First-principles data

compound & symmetry & method & remark & highest-frequency Γ mode without LO–TO splitting [cm^-1] \\
\hline
C10H22MnN4O16P4 & P-1, No. 2 & r²SCAN+rVV10 & without LO-TO splitting & 3682 \\